First-principles data

At the ωB97X-D3(BJ) level, gaseous CaBr2 (name: calcium dibromide) shows a vibrational zero-point energy of 0.039 eV.
At the ωB97X-D3(BJ) level, gaseous Nb(NEt2)2⁺ (triplet, rearranged, cation of: bis(diethylamido)niobium) shows a vibrational zero-point energy of 7.616 eV.
At the ωB97X-D3(BJ) level, gaseous Ti(NH2)3(NMe2)⁺ (doublet, cation of: triamido(dimethylamido)titanium) shows a vibrational zero-point energy of 4.234 eV.
At the ωB97X-D3(BJ) level, gaseous GaCl3(AsH3)⁻ (doublet, in loosely held pieces, anion of: (arsine)trichlorogallium) shows a vibrational zero-point energy of 0.726 eV, a harmonic wavenumber of the lowest-frequency vibration of 19 cm-1 and a highest harmonic frequency of 2308 cm-1.